{"formula": "amorphous In-Zn-O with In:Zn = 1:3", "case": "metal with a share of the trapped electrons at interstitial H (charge -1; with two electrons trapped on metals)", "xc": "r2SCAN ΔSCF", "remark": "not checked against measurements; a learned potential made the glass; most sites may ionize in a larger cell; some sites include a lasting rearrangement of the glass; most sites are probably less stable than at charge +1", "intersite spread in the chemical shift of the Zn 2p photoelectron binding energy (1σ, restricted to the 20 sites where that atom is Zn) [eV]": 0.30}